Simulation summary

Task: estimate the harmonic transition-state theory on optB88-vdW//rev-vdW-DF2 result for MoOF4(a) → MoF4(a) + O(a) on the Mo(110) surface with a preadsorbed fluorine density of 10.7 atoms/nm² (1.12 nm² cell) (remark: the same calculation in rev-vdW-DF2 missed its lab check on clean surfaces' barriers; the layer rearranges into a higher form than its reference, and a lower one may exist; an adsorbed state may be short-lived; the layer has a lower arrangement that the search missed; the barrier may be far too high, as the top wasn't joined to the reactant; no saddle, as the path falls straight to the products; may be too fast, as any rise to the separated fragments isn't counted).
Answer: log10 of the forward rate constant in s⁻¹ (200 °C) 8.3, log10 of the forward rate constant in s⁻¹ (300 °C) 9.1 and log10 of the forward rate constant in s⁻¹ (400 °C) 9.6

Task: estimate the transition-state theory on r²SCAN+rVV10 result for the reaction Ta-O-H* + ZnEt2 → Ta-O-ZnEt* + C2H6 (next cycle's ligand exchange; following O-H* + TaCl5 → O-TaCl4* + HCl and then O-TaCl4* + H2O → O-TaCl3(OH)* + HCl and then O-TaCl3(OH)* + H2O → O-TaCl2(OH)2* + HCl and then O-TaCl2(OH)2* + H2O → O-TaCl(OH)3* + HCl and then O-TaCl(OH)3* + H2O → O-Ta(OH)4* + HCl; the grafted Ta is bonded to one O and one OH of the surface) on α-cristobalite SiO2(101) with a single-silanol density of 4.9 nm⁻² (1.63 nm² cell) (remark: this method missed its lab check on barriers).
Answer: log10 of the rate of crossing the barrier in s⁻¹ (from the gas at 1 Torr, per free site, 400 °C) 4.2, log10 of the rate constant of crossing the barrier in s⁻¹ (from the adsorbed state, 100 °C) 10.2, log10 of the rate constant of crossing the barrier in s⁻¹ (from the adsorbed state, 200 °C) 10.6, log10 of the rate constant of crossing the barrier in s⁻¹ (from the adsorbed state, 300 °C) 10.9 and log10 of the rate constant of crossing the barrier in s⁻¹ (from the adsorbed state, 400 °C) 11.1

Task: estimate the HSE06 ΔSCF on r²SCAN+rVV10 geometries result for a B atom (in B2H6; bonded to 3 H, and to N of the surface) of reacted B2H6 (rearranged) on clean AlN(10-10) (coverage 1.08 per nm²) (remark: its lab check passed, but had no case like this; other products may be lower).
Answer: core-level B 1s binding energy (from the vacuum level of the adsorbate-free surface, calibrated to one measured line) 194.75 eV

Q: What does HSE06 on r²SCAN geometries give for an In atom (with a share of the trapped electrons; neighbours O at 2.09, 2.09, 2.14 and 2.63 Å; nearest metal In at 2.88 Å; 2.19 Å from the defect) at an O vacancy (charge 0; the missing O was bonded to 4 In; nearest metals In at 1.7 Å, In at 2.2 Å, In at 2.3 Å, In at 2.6 Å and In at 3.8 Å) in a-In2O3 (remark: such values missed their lab check, which had only other elements; a learned potential made the glass; it may ionize in a larger cell; includes a lasting rearrangement of the glass)?
A: The quadrupole coupling C_Q of ¹¹⁵In is 236 MHz and the field-gradient asymmetry η is 0.72.